Simulation summary

When Na6Se5O (P31m, #157) (with the lattice vectors of Na6S5O) is calculated with PBEsol, the mean distance to the nearest neighbour is 2.439 Å and the mean distance from the Se site to its first shell of neighbours is 2.428 Å.

When MgAl2ZrO6 (P4/mmm, #123) is calculated with SCAN, the volume is 9.4 Å³ per atom.

When Ge2CO6 (C222, #21) (at 2.5 GPa) is calculated with AM05 (remark: doubtful), the hole mass (harmonic mean over directions) is 2.886 m_e.

We ran SevenNet-l3i5 (machine-learned potential) on Sc6GaN7 (Immm, #71) and found that its shear modulus (Hill average) is 123.3 GPa and its Young's modulus (Hill average) is 306.6 GPa.